{"formula": "freestanding (001)-oriented monoclinic HfO₂ (P21/c) thin film with a thickness of 2 cation layers", "case": "with 2 adsorbed H₂O per face in a 26 Å² surface unit cell", "xc": "HSE06 on r²SCAN+rVV10 geometries", "remark": "the same calculation in r2SCAN+rVV10 missed its lab check", "surface formation energy (mean of both faces, relative to the crystal and free H2O at 0 K) [J m-2]": 0.0, "ΔE per adsorbed H₂O with respect to the clean film (negative when adsorption is favored) [eV]": -1.499}
{"formula": "free-standing ZrO₂ slab (parent phase: tetragonal P42/nmc, orientation: (101), cation layers: 5)", "case": "reference cell for hkl: 3.6 × 3.6 × 5.2 Å, adsorbate loading per face: 2 H₂O per 45 Å²", "xc": "PBEsol on r²SCAN+rVV10 geometries", "remark": "the same calculation in r2SCAN+rVV10 missed its lab check", "surface formation energy (mean of both faces, relative to the crystal and free H2O at 0 K) [J m-2]": 0.3, "ΔE per adsorbed H₂O with respect to the clean film (negative when adsorption is favored) [eV]": -1.270}